Compound & System & Method & Remark & O 1s binding energy shift relative to O bonded to 2 H in gas-phase H$_{2}$O [eV] \\
\hline
amorphous InGaZnO$_{4}$ surface at a coverage of 6.9 OH per nm² & O atom (in F4HMoO; bonded to H and Mo, and to Ga of the surface) of the adsorbed product of the step O-MoF5* + H2O → O-MoF4(OH)* + HF (earlier: MoF6 binds at O-H and loses F as HF), coverage 0.86 per nm² & PBEsol ΔSCF on r2SCAN+rVV10 geometries & not checked against measurements; one small patch, and a learned potential made the glass; the surface is metastable, as it has a lower form; the product may have lower forms & -2.56 \\